{"formula": "gaseous W(CO)(NO)⁺", "case": "triplet, cation of: carbonyl(nitrosyl)tungsten", "xc": "ωB97X-D3(BJ)", "remark": "a ground state's spin is unsure", "distance between W and C [Å]": 2.025, "distance between W and N [Å]": 1.775, "angle subtended at W by C and N [degrees]": 87}
{"formula": "gas-phase dissociative attachment (e + Hf(OH)₂ → OH⁻ + Hf(OH))", "xc": "r²SCAN-D4//ωB97X-D3(BJ)", "remark": "not checked against measurements", "thermodynamic threshold energy at 0 K [eV]": 3.75}
{"formula": "dissociative electron capture by gaseous HfCl₄(OH₂) to give HfCl₃(OH₂)⁻ and atomic chlorine", "xc": "B2GP-PLYP-D3(BJ)//ωB97X-D3(BJ)", "remark": "not checked against measurements", "thermodynamic threshold energy at 0 K [eV]": 4.07}
{"formula": "CH₃C(CH)O/RhSi(011) (MnP-type, Si-terminated, axes b < a < c)", "xc": "optB88-vdW//rev-vdW-DF2", "remark": "the same calculation in rev-vdW-DF2 missed its lab check", "formation energy (gas-phase references: CH₄, H₂O, H₂) [eV]": 1.94}
{"formula": "reaction Ti(CH3)Cl3(g) + [AlCl3]2(g) + 7/2 H2(g) → TiAl(s) + Al(CH3)Cl2(g) + 7 HCl(g)", "xc": "CCSD(T) with measured sublimation enthalpies and rev-vdW-DF2's formation energy of the solid", "enthalpy change of the reaction at 298 K [eV]": 7.66}
{"formula": "OH-covered Cu₂O(100) (5.6 bridging OH per nm²), a model for native Cu oxide", "case": "reaction [C4H9O3P]H* + Hf(NMe2)4 → [C4H9O3P]Hf(NMe2)3* + HNMe2 (Hf(NMe2)4 = tetrakis(dimethylamido)hafnium) at a full inhibitor layer of butylphosphonic acid (bound by BuPO3H2 + OH* → PC4H10O3* + H2O; 5.6 per nm²), less one molecule per cell,, supercell area of 1.43 nm²", "xc": "r²SCAN+rVV10", "remark": "not checked against measurements; a higher saddle may lie on the way; a surface atom is drawn up, over an unknown barrier; includes a rearrangement of the surface; the reference layer relaxed to a lower form; the top may be a constrained point on the way into the layer", "energy of the transition state with respect to the separated reactants [eV]": 1.80}
{"formula": "otherwise hydrogen-terminated Si(110) surface", "case": "reaction Si2Cl6(g) → Si2Cl5* + Cl* (dissociative adsorption) at two bonded surface atoms (bare Si and bare Si), simulation cell of area 1.25 nm²", "xc": "transition-state theory on HSE06-D3(BJ)//r²SCAN+rVV10", "remark": "r2SCAN+rVV10 missed its lab check on barriers", "log10(r/s⁻¹) per free site from the gas at 1 Torr and 400 °C": 1.9, "log10(r/s⁻¹) per free site from the gas at 1 Torr and 600 °C": 1.6, "log10(r/s⁻¹) per free site from the gas at 1 Torr and 800 °C": 1.4, "log10(r/s⁻¹) per free site from the gas at 1 Torr and 1000 °C": 1.3, "log10 of the first-order rate constant in s⁻¹ for barrier crossing from the adsorbed state at 400 °C": 9.8, "log10 of the first-order rate constant in s⁻¹ for barrier crossing from the adsorbed state at 600 °C": 10.3}
{"formula": "h-BN-like ZnO with 66.7% Mg substitution on the cation sublattice, layers constrained to be planar", "case": "epitaxially strained to the (0001) plane of the wurtzite phase at 0% biaxial strain, single Mg₃₂Zn₁₆O₄₈ SQS", "xc": "LDA", "remark": "not checked against measurements", "relative energy with respect to the wurtzite film [meV per formula unit]": 135.3}
{"formula": "wurtzite ZnO", "sg": "P63mc", "case": "Cu on Zn's site next to interstitial H, charge +1, spin 1/2, about Cs symmetry, nucleus: Cu with 3 O at 1.84 to 1.90 Å and 1 H at 1.99 Å, part of the defect and with the most spin", "xc": "r²SCAN on HSE06 geometries", "remark": "not checked against measurements; rough, as it's sensitive to the k-mesh", "⁶³Cu quadrupole coupling constant CQ [MHz]": 5.17}
{"formula": "amorphous InGaZnO4 of low density (4.75 g/cm³)", "case": "24 Ga atoms, defect-free, quenched sample 6", "xc": "r²SCAN with semicore states", "remark": "such values missed their lab check; a learned potential made the glass", "all-site mean magnitude of C_Q (eQV_zz/h) for ⁷¹Ga [MHz]": 19.3, "mean absolute ⁷¹Ga quadrupolar coupling constant C_Q over the 22 sites coordinated by 4 O atoms [MHz]": 19.7}
{"formula": "the gas-phase reaction Ba(iPr-fmd)2 → Ba(iPr-fmd) + iPr-fmd", "case": "iPr-fmd: N,N'-diisopropylformamidinato", "xc": "ωB97M(2)//PBE0-D3(BJ)", "remark": "not checked against measurements", "BDE_298 [kJ/mol]": 403.4}
{"formula": "F-43m GaAs host with germanium incorporated at 3.7% of the gallium lattice positions (8.1×10²⁰ cm⁻³)", "case": "periodically repeated neutral dopants, lattice constants fixed at the undoped r2SCAN values, no SOC", "xc": "HSE06 on r²SCAN geometries", "remark": "not checked against measurements; one dopant per cell can't show mixed charge states", "number of free electrons donated by each dopant atom": 1}
{"formula": "the gas-phase dissociation BCl(PH3)⁻ (rearranged) → B(PH3)⁻ + Cl", "xc": "ωB97M-V//ωB97X-D3(BJ)", "remark": "not checked against measurements", "dissociation energy D_0 [eV]": 7.25}
{"formula": "bare Mo(110) slab", "case": "TaCl5 adsorbed, supercell area of 1.12 nm²", "xc": "transition-state theory on r²SCAN+rVV10", "Arrhenius desorption activation energy of the intact molecule at 250 °C [eV]": 4.66, "lg(A/s⁻¹) for desorption of the undissociated molecule, T = 250 °C": 17.4, "base-10 logarithm of the rate constant for desorption of the intact molecule in s⁻¹ at 150 °C": -38.1, "base-10 logarithm of the rate constant for desorption of the intact molecule in s⁻¹ at 250 °C": -27.5, "base-10 logarithm of the rate constant for desorption of the intact molecule in s⁻¹ at 350 °C": -20.3, "base-10 logarithm of the rate constant for desorption of the intact molecule in s⁻¹ at 450 °C": -15.1}
{"formula": "surface reaction Ti(NH)F₂(ads) + H(ads) → Ti(NH)F(ads) + HF(ads) on N/Ti-terminated TiN(100)", "xc": "harmonic transition-state theory on r²SCAN+rVV10//rev-vdW-DF2", "remark": "the same calculation in rev-vdW-DF2 missed its lab check on barriers; freeing the products takes more than this barrier; a reactant or product has no intact minimum", "log₁₀(k1/s⁻¹), forward step, per site with θ = 1 for each adsorbed reactant, T = 200 °C": -9.4, "log₁₀(k1/s⁻¹), forward step, per site with θ = 1 for each adsorbed reactant, T = 300 °C": -5.5, "log₁₀(k1/s⁻¹), forward step, per site with θ = 1 for each adsorbed reactant, T = 400 °C": -2.8}
{"formula": "gas-phase ion-pair formation e⁻ + OsMe2 → OsMe⁺ + CH3⁻ + e⁻", "xc": "PBE0-D3(BJ)//ωB97X-D3(BJ)", "remark": "not checked against measurements", "thermodynamic threshold energy at 0 K [eV]": 10.49}